Calculated properties

| Formula | Space group | System | Theory | Remark | Result |
|---|---|---|---|---|---|
| alpha-alumina | - | technetium replacing aluminum, charge +1, spin 3/2, about C3 symmetry, nucleus: Tc with 6 O at 1.96 to 2.00 Å, part of the defect and with the most spin | DD-PBE0 on HSE06 geometries | transition-metal guests' couplings missed their lab check; the orbital term is left out, and may be large | ⁹⁹Tc Fermi-contact hyperfine constant -381 MHz; ⁹⁹Tc dipolar hyperfine constant b (A∥ = a + 2b) 2.04 MHz |
| amorphous SiO2 with 4.1 OH per nm² | - | band of the rock of CH3 bonded to N (mixed with the antisymmetric N-C stretch of CH3 bonded to N; the 2nd highest in wavenumber of 4 such; 2 modes per cell) at the reacting site before the step O-H* + O-SiMe2(NMe2)* → (O)2SiMe2* + HNMe2 (earlier: SiMe2(NMe2)2 binds at O-H and loses NMe2 as HNMe2), 1.5 nm² cell | r2SCAN+rVV10 | such values missed their lab check in r2SCAN+rVV10; one small patch, and a learned potential made the glass | lower end of the band's harmonic frequency range 1167 cm⁻¹; ω_harm (highest mode of the band) 1178 cm⁻¹; ν̃_harm (E ⊥ surface) 1168 cm⁻¹; band position (harmonic, electric vector parallel to the surface) 1175 cm⁻¹ |
| HfZrO4 (HZO) | #7 | aluminum replacing zirconium complexed with fluorine replacing oxygen, polar orthorhombic phase, Hf and Zr in alternate (001) planes, charge +1, spin 1/2, on the O site with 2 Hf and 1 Zr at a mean 2.11 Å, about C1 symmetry, nucleus: Hf with 7 O at 2.02 to 2.30 Å, 2.3 Å from the atom with the most spin | PBEsol on HSE06 geometries | a lower, rearranged state exists; the isotropic part lacks core polarization | ¹⁷⁷Hf Fermi contact hyperfine interaction -7.37 MHz; dipolar ¹⁷⁷Hf hyperfine coupling constant T (A∥ = a_iso + 2T) -0.15 MHz |
| ZnO (zinc oxide) | #186 | wurtzite phase, under uniaxial tensile stress in the [2-1-13] direction | r2SCAN meta-GGA | - | transverse strain perpendicular to the loading direction and to [01-10] at 1% tensile strain -0.4 %; transverse strain perpendicular to the loading direction and to [01-10] at 2.5% tensile strain -1.1 %; transverse strain perpendicular to the loading direction and to [01-10] at 5% tensile strain -2.3 %; transverse strain perpendicular to the loading direction and to [01-10] at 7.5% tensile strain -3.6 %; transverse strain perpendicular to the loading direction and to [01-10] at 10% tensile strain -5.1 %; transverse strain perpendicular to the loading direction and to [01-10] at 12.5% tensile strain -6.7 % |